## monoclinic C6H16Br4Cu2N2 (P2_1/c)
r2SCAN+rVV10 results
B/G: 2.84
vl: 3.28 km/s
transverse speed of sound: 1.61 km/s
mean acoustic wave velocity: 1.81 km/s
characteristic Debye temperature Θ: 243 K
minimum lattice thermal conductivity κ_min: 0.74 W m-1 K-1

## MnIn2O5 (Pnma)
r2SCAN+U results
B/G: 2.16
vl: 6.85 km/s
transverse speed of sound: 3.66 km/s
mean acoustic wave velocity: 4.09 km/s
characteristic Debye temperature Θ: 542 K
minimum lattice thermal conductivity κ_min: 1.6 W m-1 K-1

## rhombohedral Ba8Pt3Cu (R-3m)
r2SCAN+rVV10 results
remark: metallic, and in good metals electrons carry most of the heat
B/G: 2.36
vl: 2.06 km/s
transverse speed of sound: 1.07 km/s
mean acoustic wave velocity: 1.20 km/s
characteristic Debye temperature Θ: 100 K
minimum lattice thermal conductivity κ_min: 0.18 W m-1 K-1

## monoclinic Y2NiPd (P2_1/m)
DFT-r2SCAN results
remark: metallic, and in good metals electrons carry most of the heat
B/G: 3.45
vl: 4.16 km/s
transverse speed of sound: 1.90 km/s
mean acoustic wave velocity: 2.14 km/s
characteristic Debye temperature Θ: 231 K
minimum lattice thermal conductivity κ_min: 0.58 W m-1 K-1